First-principles data

Formula & Space group & Case & Theory & Calculated electronic band gap [eV] \\
\hline
PtB & Pnma, orthorhombic & keeping the NiB lattice & r²SCAN & 0.00 \\
InVO4 & I41/a, tetragonal & - & r²SCAN & 2.06 \\